First-principles data

cubic ZnMn4Hf (F-43m, cubic) by LDA → DOS within ~0.4 eV of EF 1.222 states/eV per atom